Simulation summary

| crystal | space group | method | bulk modulus [GPa] |
|---|---|---|---|
| Ba8ZnGa2 | C2/m | PET-MAD-S 1.6 (machine-learned potential) | 13 |